First-principles data

crystal  space group  functional  atomic volume [Å³/atom]
Ca1 La1 Sb1 Te1  R3m, rhombohedral  r2SCAN+rVV10  34